DFT results

| Formula | Symmetry | System | Theory | Remark | Result |
|---|---|---|---|---|---|
| W | Im-3m | isolated 0.67 nm thick (110) slab, 3 atomic layers, 300 K, current along [001] | r2SCAN meta-GGA | not checked against measurements | ballistic conductance normalised to width 11.0 G₀/nm; area-specific ballistic conductance G<sub>bal</sub>/A 1.27 ×10¹⁵ S/m²; bulk-normalized ballistic conductance per area 1.45; relative conductivity σ/σ<sub>bulk</sub> (constant-τ approximation, same τ for both) 1.14 |
| Mo | Im-3m | isolated 1.82 nm thick (111) slab, 20 atomic layers, 300 K, current along [1-21] | PBEsol + non-self-consistent spin-orbit coupling on rescaled r2SCAN geometries | not checked against measurements | ballistic conductance per width G/W at -0.2 eV relative to the Fermi level 11.8 G₀/nm; ballistic conductance per width G/W at -0.1 eV relative to the Fermi level 9.91 G₀/nm; ballistic conductance per width G/W at +0.1 eV relative to the Fermi level 9.40 G₀/nm; ballistic conductance per width G/W at +0.2 eV relative to the Fermi level 10.6 G₀/nm |
| CuAl<sub>2</sub> | I4/mcm | isolated 1.84 nm thick (110) slab, 17 atomic layers, both faces Al-terminated and cut 1.35 Å above the next Al layer, 300 K, current along [1-1-1] | RPBE on rescaled r2SCAN geometries | not checked against measurements | ballistic conductance per width G/W at -0.2 eV relative to the Fermi level 20.6 G₀/nm; ballistic conductance per width G/W at -0.1 eV relative to the Fermi level 20.2 G₀/nm; ballistic conductance per width G/W at +0.1 eV relative to the Fermi level 19.3 G₀/nm; ballistic conductance per width G/W at +0.2 eV relative to the Fermi level 17.7 G₀/nm |
| CoSi<sub>2</sub> | Fm-3m | isolated 1.23 nm thick (111) slab, 12 atomic layers, both faces Si-terminated and cut 0.77 Å above the next Co layer, with 8.2 F atoms/nm² adsorbed in an ordered layer on the top face, 300 K, current along [10-1] | r2SCAN meta-GGA | not checked against measurements | ballistic conductance normalised to width 11.0 G₀/nm; area-specific ballistic conductance G<sub>bal</sub>/A 0.696 ×10¹⁵ S/m²; bulk-normalized ballistic conductance per area 0.871; relative conductivity σ/σ<sub>bulk</sub> (constant-τ approximation, same τ for both) 0.695; G<sub>bal</sub>/G<sub>bal</sub>,clean along the same crystal direction 0.813 |
| TaN | P-6m2 | free-standing 0.72 nm thick (0001) film, 5 atomic layers, both faces Ta-terminated, with 6.7 Cl atoms/nm² adsorbed in an ordered layer on the top face, 300 K, current along [11-20] | PBEsol + non-self-consistent spin-orbit coupling on rescaled r2SCAN geometries | not checked against measurements; a slightly lower magnetic state may exist; the adsorbed atoms are so close that they probably repel and overlap | ballistic conductance normalised to width 4.32 G₀/nm; area-specific ballistic conductance G<sub>bal</sub>/A 0.467 ×10¹⁵ S/m²; bulk-normalized ballistic conductance per area 24.6; relative conductivity σ/σ<sub>bulk</sub> (constant-τ approximation, same τ for both) 21.6 |
| IrAl | Pm-3m | free-standing 4.02 nm thick (110) film, 19 atomic layers, 300 K, current along [1-10] | RPBE on rescaled r2SCAN geometries | not checked against measurements | ballistic conductance per width G/W at -0.2 eV relative to the Fermi level 13.8 G₀/nm; ballistic conductance per width G/W at -0.1 eV relative to the Fermi level 14.0 G₀/nm; ballistic conductance per width G/W at +0.1 eV relative to the Fermi level 15.2 G₀/nm; ballistic conductance per width G/W at +0.2 eV relative to the Fermi level 18.9 G₀/nm |
| NbP | I4<sub>1</sub>md | isolated 0.44 nm thick (112) slab, 4 atomic layers, unlike faces with the top one Nb-terminated, 300 K, current along [1-10] | PBEsol + non-self-consistent spin-orbit coupling on rescaled r2SCAN geometries | not checked against measurements; very sensitive to the Fermi level | ballistic conductance per width G/W at -0.2 eV relative to the Fermi level 2.53 G₀/nm; ballistic conductance per width G/W at -0.1 eV relative to the Fermi level 1.55 G₀/nm; ballistic conductance per width G/W at +0.1 eV relative to the Fermi level 1.27 G₀/nm; ballistic conductance per width G/W at +0.2 eV relative to the Fermi level 2.30 G₀/nm |
| RuAl | Pm-3m | isolated 1.12 nm thick (111) slab, 13 atomic layers, both faces Al-terminated, 300 K, current along [1-21] | r2SCAN meta-GGA | not checked against measurements | ballistic conductance per width G/W at -0.2 eV relative to the Fermi level 12.3 G₀/nm; ballistic conductance per width G/W at -0.1 eV relative to the Fermi level 11.2 G₀/nm; ballistic conductance per width G/W at +0.1 eV relative to the Fermi level 9.37 G₀/nm; ballistic conductance per width G/W at +0.2 eV relative to the Fermi level 7.43 G₀/nm |
| Al | Fm-3m | isolated 0.42 nm thick (110) slab, 3 atomic layers, 300 K, current along [001] | r2SCAN meta-GGA | not checked against measurements | ballistic conductance normalised to width 6.76 G₀/nm; area-specific ballistic conductance G<sub>bal</sub>/A 1.24 ×10¹⁵ S/m²; bulk-normalized ballistic conductance per area 0.838; relative conductivity σ/σ<sub>bulk</sub> (constant-τ approximation, same τ for both) 0.724 |
| Os | P63/mmc | free-standing 0.22 nm thick (0001) film, 1 atomic layer, 300 K, current along [11-20] | r2SCAN meta-GGA | not checked against measurements; the relaxation wasn't fully converged; magnetic here, unlike the bulk, perhaps spuriously; functionals differ widely on its moments; a lower magnetic state may have been missed | ballistic conductance per width G/W at -0.2 eV relative to the Fermi level 9.39 G₀/nm; ballistic conductance per width G/W at -0.1 eV relative to the Fermi level 9.21 G₀/nm; ballistic conductance per width G/W at +0.1 eV relative to the Fermi level 9.06 G₀/nm; ballistic conductance per width G/W at +0.2 eV relative to the Fermi level 8.74 G₀/nm |
| ZrN | Fm-3m | free-standing 0.65 nm thick (110) film, 4 atomic layers, 300 K, current along [1-10] | PBEsol on rescaled r2SCAN geometries | not checked against measurements; functionals differ widely on its moments | ballistic conductance per width G/W at -0.2 eV relative to the Fermi level 6.54 G₀/nm; ballistic conductance per width G/W at -0.1 eV relative to the Fermi level 6.43 G₀/nm; ballistic conductance per width G/W at +0.1 eV relative to the Fermi level 7.28 G₀/nm; ballistic conductance per width G/W at +0.2 eV relative to the Fermi level 9.40 G₀/nm |
| PtSi | Pnma | free-standing 0.18 nm thick (010) film, 1 atomic layer, 300 K, current along [100] | RPBE on rescaled r2SCAN geometries | not checked against measurements; as cut, the layer is separate chains rather than a bonded sheet; partly reconstructed from the ideal cut; gapped, so only thermal carriers conduct and the value is very unsure | ballistic conductance normalised to width 0.229 G₀/nm; area-specific ballistic conductance G<sub>bal</sub>/A 0.0974 ×10¹⁵ S/m²; bulk-normalized ballistic conductance per area 0.224; relative conductivity σ/σ<sub>bulk</sub> (constant-τ approximation, same τ for both) 0.0694 |
| RhAl | Pm-3m | isolated 1.05 nm thick (110) slab, 5 atomic layers, with 8 Cl atoms/nm² adsorbed in an ordered layer on the top face, 300 K, current along [001] | RPBE on rescaled r2SCAN geometries | not checked against measurements; the adsorbed atoms are so close that they probably repel and overlap | ballistic conductance normalised to width 7.88 G₀/nm; area-specific ballistic conductance G<sub>bal</sub>/A 0.572 ×10¹⁵ S/m²; bulk-normalized ballistic conductance per area 1.19; relative conductivity σ/σ<sub>bulk</sub> (constant-τ approximation, same τ for both) 0.898; G<sub>bal</sub>/G<sub>bal</sub>,clean along the same crystal direction 0.875 |
| NiAl | Pm-3m | isolated 1.82 nm thick (110) slab, 9 atomic layers, 300 K, current along [1-10] | RPBE on rescaled r2SCAN geometries | not checked against measurements | ballistic conductance per width G/W at -0.2 eV relative to the Fermi level 21.6 G₀/nm; ballistic conductance per width G/W at -0.1 eV relative to the Fermi level 21.5 G₀/nm; ballistic conductance per width G/W at +0.1 eV relative to the Fermi level 21.5 G₀/nm; ballistic conductance per width G/W at +0.2 eV relative to the Fermi level 22.1 G₀/nm |
| Cu | Fm-3m | isolated 4.05 nm thick (110) slab, 32 atomic layers, 300 K, current along [1-10] | PBEsol on rescaled r2SCAN geometries | not checked against measurements | ballistic conductance normalised to width 60.1 G₀/nm; area-specific ballistic conductance G<sub>bal</sub>/A 1.15 ×10¹⁵ S/m²; bulk-normalized ballistic conductance per area 0.976; relative conductivity σ/σ<sub>bulk</sub> (constant-τ approximation, same τ for both) 0.936 |
| Au | Fm-3m | isolated 0.48 nm thick (111) slab, 2 atomic layers, 300 K, current along [10-1] | r2SCAN meta-GGA | not checked against measurements | ballistic conductance normalised to width 6.07 G₀/nm; area-specific ballistic conductance G<sub>bal</sub>/A 0.987 ×10¹⁵ S/m²; bulk-normalized ballistic conductance per area 1.09; relative conductivity σ/σ<sub>bulk</sub> (constant-τ approximation, same τ for both) 1.06 |
| Ir | Fm-3m | isolated 3.11 nm thick (111) slab, 14 atomic layers, with 7.8 H atoms/nm² adsorbed in an ordered layer on the top face, 300 K, current along [10-1] | r2SCAN meta-GGA | not checked against measurements | ballistic conductance per width G/W at -0.2 eV relative to the Fermi level 58.7 G₀/nm; ballistic conductance per width G/W at -0.1 eV relative to the Fermi level 58.6 G₀/nm; ballistic conductance per width G/W at +0.1 eV relative to the Fermi level 59.4 G₀/nm; ballistic conductance per width G/W at +0.2 eV relative to the Fermi level 57.9 G₀/nm |
| NiSi | Pnma | isolated 0.5 nm thick (010) slab, 3 atomic layers, 300 K, current along [100] | RPBE on rescaled r2SCAN geometries | not checked against measurements | ballistic conductance per width G/W at -0.2 eV relative to the Fermi level 4.28 G₀/nm; ballistic conductance per width G/W at -0.1 eV relative to the Fermi level 3.73 G₀/nm; ballistic conductance per width G/W at +0.1 eV relative to the Fermi level 4.18 G₀/nm; ballistic conductance per width G/W at +0.2 eV relative to the Fermi level 4.91 G₀/nm |
| WC | P-6m2 | isolated 0.76 nm thick (10-10) slab, 6 atomic layers, unlike faces with the top one C-terminated, 300 K, current along [0001] | RPBE on rescaled r2SCAN geometries | not checked against measurements; a lower magnetic state may have been missed; functionals differ widely on its moments | ballistic conductance normalised to width 9.78 G₀/nm; area-specific ballistic conductance G<sub>bal</sub>/A 0.993 ×10¹⁵ S/m²; bulk-normalized ballistic conductance per area 4.34; relative conductivity σ/σ<sub>bulk</sub> (constant-τ approximation, same τ for both) 3.00 |
| NbAs | I41md | free-standing 0.59 nm thick (001) film, 4 atomic layers, unlike faces with the top one Nb-terminated, with 8.3 N atoms/nm² adsorbed in an ordered layer on the top face, 300 K, current along the less conductive in-plane <100> axis | PBEsol on rescaled r2SCAN geometries | not checked against measurements | ballistic conductance normalised to width 5.27 G₀/nm; area-specific ballistic conductance G<sub>bal</sub>/A 0.699 ×10¹⁵ S/m²; bulk-normalized ballistic conductance per area 12.9; relative conductivity σ/σ<sub>bulk</sub> (constant-τ approximation, same τ for both) 6.98; G<sub>bal</sub>/G<sub>bal</sub>,clean along the same crystal direction 1.32 |
| Al<sub>3</sub>Sc | Pm-3m | isolated 0.72 nm thick (110) slab, 5 atomic layers, both faces Al-terminated, with 4.2 O atoms/nm² adsorbed in an ordered layer on the top face, 300 K, current along [001] | r2SCAN meta-GGA | not checked against measurements | ballistic conductance per width G/W at -0.2 eV relative to the Fermi level 3.88 G₀/nm; ballistic conductance per width G/W at -0.1 eV relative to the Fermi level 3.17 G₀/nm; ballistic conductance per width G/W at +0.1 eV relative to the Fermi level 3.77 G₀/nm; ballistic conductance per width G/W at +0.2 eV relative to the Fermi level 4.00 G₀/nm |
| Pt | Fm-3m | free-standing 1.81 nm thick (111) film, 8 atomic layers, 300 K, current along [10-1] | r2SCAN on rescaled PBEsol geometries | not checked against measurements | ballistic conductance per width G/W at -0.2 eV relative to the Fermi level 42.4 G₀/nm; ballistic conductance per width G/W at -0.1 eV relative to the Fermi level 44.8 G₀/nm; ballistic conductance per width G/W at +0.1 eV relative to the Fermi level 36.9 G₀/nm; ballistic conductance per width G/W at +0.2 eV relative to the Fermi level 31.2 G₀/nm |
| Ag | Fm-3m | isolated 0.73 nm thick (110) slab, 5 atomic layers, 300 K, current along [1-10] | RPBE on rescaled r2SCAN geometries | not checked against measurements | ballistic conductance per width G/W at -0.2 eV relative to the Fermi level 8.32 G₀/nm; ballistic conductance per width G/W at -0.1 eV relative to the Fermi level 8.48 G₀/nm; ballistic conductance per width G/W at +0.1 eV relative to the Fermi level 8.74 G₀/nm; ballistic conductance per width G/W at +0.2 eV relative to the Fermi level 8.90 G₀/nm |
| MoP | P-6m2 | isolated 1.12 nm thick (10-10) slab, 8 atomic layers, unlike faces with the top one P-terminated, with 9.7 Cl atoms/nm² adsorbed in an ordered layer on the top face, 300 K, current along [1-210] | RPBE on rescaled r2SCAN geometries | not checked against measurements; the adsorbed atoms are so close that they probably repel and overlap | ballistic conductance per width G/W at -0.2 eV relative to the Fermi level 8.42 G₀/nm; ballistic conductance per width G/W at -0.1 eV relative to the Fermi level 7.97 G₀/nm; ballistic conductance per width G/W at +0.1 eV relative to the Fermi level 7.85 G₀/nm; ballistic conductance per width G/W at +0.2 eV relative to the Fermi level 8.00 G₀/nm |